formula  functional  remark  result
RbErO<sub>2</sub> (10-11) (R-3m) on GaAs (110) (F-43m)  r2SCAN+rVV10  -  work of separation 0.821 J/m2; shortest nearest-neighbor distance across the interface 1.87 Å; interfacial dipole shift -3.20 eV
CdF<sub>2</sub> (111) (fluorite structure)/Rh (111) interface  r2SCAN+rVV10  this method failed a lab check: a work of adhesion's change between two substrates  work of separation 0.960 J/m2; interfacial work of adhesion (bounded above by 2γ of the metal) 0.958 J/m2; equilibrium wetting angle θ<sub>eq</sub> 130 °
Pm-3m TbHg(110) on R-3c GaF3(01-12)  r2SCAN+rVV10  this method failed a lab check: work of separation  work of separation 2.30 J/m2
HoAs (100) (Fm-3m) on InGaP<sub>2</sub> (001) (P-4m2) [zincblende (100)], fit 4  r2SCAN+rVV10  this method failed a lab check: work of separation  work of separation 0.754 J/m2
ZrO<sub>2</sub> (001) (P4<sub>2</sub>/nmc) on GaAs (100) (F-43m)  r2SCAN+rVV10  -  work of separation 0.484 J/m2; shortest nearest-neighbor distance across the interface 1.97 Å; interfacial dipole shift -0.478 eV
PtCoO<sub>2</sub> (01-12) (R-3m) on Cu<sub>2</sub>O (110) (Pn-3m)  r2SCAN+rVV10  this method failed a lab check: work of separation  work of separation 1.52 J/m2
ZrB<sub>2</sub> (10-11) (P6/mmm) on NbAs<sub>2</sub> (10-1) (C2/m), fit 2  r2SCAN+rVV10  -  work of separation 1.77 J/m2; shortest nearest-neighbor distance across the interface 2.04 Å; contact potential difference V<sub>CPD</sub> -0.962 eV
I-4 Zr3Te(101) on P21/c Ag2SiS3(10-1)  r2SCAN+rVV10  this method failed a lab check: work of separation  work of separation 2.34 J/m2
CoSi (100) (P2<sub>1</sub>3) on MnO (100) (Fm-3m)  r2SCAN+rVV10  this method failed a lab check: work of separation  work of separation 2.05 J/m2
Sb<sub>2</sub>AsS<sub>2</sub> (20-1) (C2/m) on Ge (110) (Fd-3m)  r2SCAN+rVV10  -  work of separation 0.593 J/m2; shortest nearest-neighbor distance across the interface 2.31 Å; interfacial dipole shift -0.308 eV
ZrO<sub>2</sub> (001) (baddeleyite structure)/AgMg (110) interface  r2SCAN+rVV10  this method failed a lab check: a work of adhesion's change between two substrates  work of separation 1.34 J/m2; interfacial work of adhesion (bounded above by 2γ of the metal) 1.34 J/m2; equilibrium wetting angle θ<sub>eq</sub> 76.8 °
Pmmn CuTe(001) on P21 Te2O5(100)  r2SCAN+rVV10  this method failed a lab check: work of separation  work of separation 0.453 J/m2
P-421c Pd4Se(001) on Cmcm HfGe2(010)  r2SCAN+rVV10  -  work of separation 3.94 J/m2; shortest nearest-neighbor distance across the interface 2.46 Å; contact potential difference V<sub>CPD</sub> 0.904 eV
BaNb<sub>2</sub>O<sub>6</sub> (001) (C222<sub>1</sub>) on NaYS<sub>2</sub> (10-14) (R-3m)  r2SCAN+rVV10  -  work of separation 1.20 J/m2; shortest nearest-neighbor distance across the interface 2.29 Å; interfacial dipole shift 0.0453 eV
Nb<sub>2</sub>B<sub>3</sub> (010) (Cmcm) on PbSe (110) (Fm-3m)  r2SCAN+rVV10  this method failed a lab check: work of separation  work of separation 2.14 J/m2
Ta<sub>2</sub>O<sub>5</sub> (100) (B-type pentoxide structure)/TiN (001) interface  r2SCAN+rVV10  this method failed a lab check: a work of adhesion's change between two substrates  work of separation 1.04 J/m2; interfacial work of adhesion (bounded above by 2γ of the metal) 1.04 J/m2; equilibrium wetting angle θ<sub>eq</sub> 115 °
Rh (111) (Fm-3m) on B<sub>6</sub>O (0001) (R-3m)  r2SCAN+rVV10  this method failed a lab check: work of separation  work of separation 4.79 J/m2
W (111) (Im-3m) on AlGaAs<sub>2</sub> (100) (P-4m2) [zincblende (110)], fit 4  r2SCAN+rVV10  this method failed a lab check: work of separation  work of separation 2.97 J/m2
N-terminated TaN (0001) (tungsten carbide structure)/Cu (001) interface  r2SCAN+rVV10  -  work of separation 3.18 J/m2; interfacial work of adhesion (bounded above by 2γ of the metal) 3.18 J/m2; equilibrium wetting angle θ<sub>eq</sub> 54.9 °; vertical distance across the interface 1.68 Å
Zr-terminated Zr<sub>2</sub>SnC (0001) (211 MAX structure)/Mo (110) interface  r2SCAN+rVV10  -  work of separation 4.39 J/m2; interfacial work of adhesion (bounded above by 2γ of the metal) 4.39 J/m2; equilibrium wetting angle θ<sub>eq</sub> 72.4 °; vertical distance across the interface 2.55 Å
Fm-3m ZrN(100) on Amm2 BaTiO3(100)  r2SCAN+rVV10  this method failed a lab check: work of separation  work of separation 1.97 J/m2
CdZnTe<sub>2</sub> (100) (P-4m2) [zincblende (110)] on Sr<sub>3</sub>BiN (110) (Pm-3m)  r2SCAN+rVV10  -  work of separation 0.741 J/m2; shortest nearest-neighbor distance across the interface 2.15 Å; interfacial dipole shift 2.01 eV
MoSe<sub>2</sub> (0001) (P6<sub>3</sub>/mmc) on LiI (111) (Fm-3m), fit 2  r2SCAN+rVV10  -  work of separation 0.297 J/m2; shortest nearest-neighbor distance across the interface 2.81 Å; interfacial dipole shift -0.0494 eV
Cu (100) (Fm-3m) on SnO<sub>2</sub> (100) (P4<sub>2</sub>/mnm)  r2SCAN+rVV10  this method failed a lab check: work of separation  work of separation 1.41 J/m2
TiAl-terminated Ti<sub>3</sub>AlN (111) (antiperovskite structure)/Pb (111) interface  r2SCAN+rVV10  -  work of separation 2.14 J/m2; interfacial work of adhesion (bounded above by 2γ of the metal) 0.931 J/m2; equilibrium wetting angle θ<sub>eq</sub> 0 °; vertical distance across the interface 2.37 Å
Cs<sub>2</sub>TeCl<sub>6</sub> (100) (Fm-3m) on Zr<sub>3</sub>GeO<sub>8</sub> (001) (I-42m)  r2SCAN+rVV10  -  work of separation 0.278 J/m2; shortest nearest-neighbor distance across the interface 2.96 Å; interfacial dipole shift -1.72 eV
Cu<sub>2</sub>SnS<sub>3</sub> (010) (Cc) on LiI (110) (Fm-3m)  r2SCAN+rVV10  -  work of separation 0.412 J/m2; shortest nearest-neighbor distance across the interface 2.34 Å; interfacial dipole shift 0.0874 eV
C (0001) (P6<sub>3</sub>/mmc) on SrH<sub>2</sub> (001) (Pnma)  r2SCAN+rVV10  this method failed a lab check: work of separation  work of separation 0.318 J/m2
Ni<sub>3</sub>Se<sub>2</sub> (01-12) (R32) on Ni (110) (Fm-3m)  r2SCAN+rVV10  -  work of separation 3.01 J/m2; shortest nearest-neighbor distance across the interface 2.36 Å; contact potential difference V<sub>CPD</sub> 0.582 eV
MgAu (100) (Pm-3m) on GeAsSe (001) (Pnna)  r2SCAN+rVV10  this method failed a lab check: work of separation  work of separation 1.08 J/m2
CdSe (110) (F-43m) on GdAlO<sub>3</sub> (100) (Pnma), fit 2  r2SCAN+rVV10  -  work of separation 0.579 J/m2; shortest nearest-neighbor distance across the interface 2.20 Å; interfacial dipole shift 0.509 eV
CdSe (10-10) (P6<sub>3</sub>mc) on BaSnO<sub>3</sub> (100) (Pm-3m)  r2SCAN+rVV10  -  work of separation 0.929 J/m2; shortest nearest-neighbor distance across the interface 2.30 Å; interfacial dipole shift 1.48 eV